DFT results

compound & system & theory & remark & net s spin on the atom (in its PAW sphere) [electrons] & net p spin on the atom (in its PAW sphere) [electrons] \\
\hline
amorphous InGaZnO4 & O atom (neighbours Ga at 1.84 Å (which has 4 O), Zn at 2.03 Å (4 O), Ga at 2.11 Å (6 O), Zn at 2.26 Å (5 O); 2.31 Å from the defect) at interstitial H (charge 0; as H on metal; nearest metals Zn at 1.8 Å, Ga at 2.5 Å, Ga at 2.6 Å, Ga at 2.8 Å and Zn at 2.9 Å) & HSE06 on r²SCAN geometries & a learned potential made the glass; the structure isn't a minimum in HSE06; this form is never the stable one in HSE06 & 0.005 & 0.111 \\